DFT results

orthorhombic BaAuAl₂ [Cmcm] by r2SCAN → minimum Au–Al interatomic distance 2.60 Å, minimum Ba–Au interatomic distance 3.44 Å
orthorhombic Ca₁₁GaSb₉ [Iba2] by r2SCAN+rVV10 → distance to the convex hull 0.0 meV per atom, cohesive energy Ec 3.67 eV atom⁻¹, ρ_calc 4.37 g/cc, energy of formation including the spin-orbit interaction -1.167 eV atom⁻¹ [observed: density 4.355 g/cm³ (orthorhombic, 130 K, from X-ray cell)]
monoclinic AgPSe₃ [C2/m] by r2SCAN+rVV10 → Vzz at the Ag nucleus 9.47 ×10²¹ V/m², EFG asymmetry (Ag) 0.14, Vzz at the P nucleus -2.28 ×10²¹ V/m², EFG asymmetry (P) 0.72
YCo2Ga3 [P6/mmm] by r2SCAN → density of states at the Fermi energy 0.45 per eV per atom
orthorhombic Zr₃RhS [Cmcm] by r2SCAN (remark: metallic, and in good metals electrons carry most of the heat) → ratio of bulk modulus to shear modulus 2.19, vl 5.66 km s⁻¹, vt 3.01 km s⁻¹, vm 3.37 km s⁻¹, Debye temperature (ΘD) 372 K, minimum lattice thermal conductivity 0.89 W m-1 K-1
Mg8Ag2Al [Imm2] by r2SCAN → enthalpy of formation -0.06 eV atom⁻¹
rhombohedral V₈W₅ [R3̄m] by r2SCAN → theoretical band gap 0.00 eV
rhombohedral BiSbTe₃ [R3m] by r2SCAN+rVV10 → effective mass of electrons 0.18 m₀
monoclinic Tl₂UO₂S₂ [C2/m] by r2SCAN+rVV10 → Vzz at the Tl nucleus -12.3 ×10²¹ V/m², EFG asymmetry (Tl) 0.20, Vzz at the U nucleus 47.9 ×10²¹ V/m², EFG asymmetry (U) 0.65, Vzz at the O nucleus 0.69 ×10²¹ V/m², EFG asymmetry (O) 0.44
tetragonal Fe₂Sn₃ [P4̄c2] by r2SCAN → average volume per atom 19.0 Å^3/atom
BaPdAg2In [Imm2] by r2SCAN → minimum Pd–In interatomic distance 2.72 Å, minimum Pd–Ag interatomic distance 2.74 Å, minimum Ba–Pd interatomic distance 3.46 Å
orthorhombic Y₆ZnGa₂ [Immm] by r2SCAN → enthalpy of formation -0.43 eV atom⁻¹